Within HSE06 hybrid DFT, a neutral Ag vacancy (site 1 of 4) in intermetallic Ag7In3 [P-1] (indium-rich, 30 atoms/cell) (remark: doubtful: it includes the strain energy of another functional's geometry) is found to have a formation enthalpy of 0.41 eV.
Neutral Cu on the Cd site (site 1 of 2) in CuCd2InSe4 (copper cadmium indium selenide) [Cm] (32-atom host supercell, chemical potentials taken from the elemental phases) was studied in DFT (PBEsol), where its formation enthalpy equals 1.02 eV.
A neutral Zr vacancy in ZrPd2Si2 (zirconium palladium silicide) [Cmc21] (30-atom host supercell, chemical potentials taken from the elemental phases) was studied in DFT (PBEsol), where its formation enthalpy equals 3.46 eV.
Neutral Te on the S site in Pb6 S2 Se3 Te1 [P-3m1] (48-atom host supercell, chemical potentials taken from the elemental phases) was studied in r²SCAN+rVV10+SOC (remark: doubtful: it includes the strain energy of another functional's geometry), where its formation enthalpy equals 0.53 eV.
Within DFT (PBEsol), a neutral Ga vacancy (next to 8 Ga and 4 Mg) in ordered Mg0.5Zn0.5Ga3 [P4/mmm] (32-atom host supercell, chemical potentials taken from the elemental phases) is found to have a formation enthalpy of 0.25 eV.
A neutral S vacancy (site 4 of 4) in S4 Se3 Sn4 Te1 [Pm] (24-atom host supercell, chemical potentials taken from the elemental phases) was studied in rev-vdW-DF2 (remark: doubtful: it includes the strain energy of another functional's geometry), where its formation enthalpy equals 1.37 eV.
Within DFT (PBEsol), a neutral Al vacancy in intermetallic NbPd9Al2 [P4/mmm] (48-atom host supercell, chemical potentials taken from the elemental phases) is found to have a formation enthalpy of 4.07 eV.
Within TPSS, a neutral Ru vacancy (next to 4 Co, 4 Ru and 4 Ta) in intermetallic Ta2Ru3Co3 [P4mm] (32-atom host supercell, chemical potentials taken from the elemental phases) (remark: doubtful: it includes the strain energy of another functional's geometry) is found to have a formation enthalpy of 2.59 eV.
Within PET-OMAD-S (machine-learned potential), neutral B at an interstitial site in AuNiSb (gold nickel antimonide) [F-43m] (24-atom host supercell, chemical potentials taken from the elemental phases) is found to have a formation enthalpy of 1.91 eV.
A neutral Nb interstitial in NaBaNb2O6 [Cmmm] (30-atom cell, from the pure elements) was studied in HSE06 hybrid DFT (remark: doubtful: it includes the strain energy of another functional's geometry), where its formation enthalpy equals 3.46 eV.
A neutral Ag vacancy (site 3 of 7) in ordered Ag7Sn0.5Ge0.5 [Amm2] (32-atom host supercell, chemical potentials taken from the elemental phases) was studied in DFT (PBEsol), where its formation enthalpy equals 0.83 eV.
Within PET-OMAD-S (machine-learned potential), a neutral La vacancy in intermetallic SrLa2Rh9 [R-3m] (36-atom host supercell, chemical potentials taken from the elemental phases) is found to have a formation enthalpy of 4.75 eV.
Within MACE-MPA-0 (machine-learned potential), neutral Sb on the Cu site in C2 Cu1 Sb1 Sc4 [P-6m2] (32-atom host supercell, chemical potentials taken from the elemental phases) is found to have a formation enthalpy of -2.16 eV.
Neutral interstitial Zr in intermetallic Mg3Hf3Zr [P63/m] (28-atom host supercell, chemical potentials taken from the elemental phases) was studied in r2SCAN meta-GGA, where its formation enthalpy equals 2.48 eV.
Within r2SCAN meta-GGA, a neutral Zn vacancy (site 3 of 3) in CdZnSSe [Pmm2] (24-atom cell, from the pure elements) is found to have a formation enthalpy of 4.14 eV.
A neutral Sb vacancy in GaGe2Sb [I-42d] (32-atom cell, from the pure elements) was studied in r²SCAN+D3(BJ) (remark: doubtful: it includes the strain energy of another functional's geometry), where its formation enthalpy equals 3.15 eV.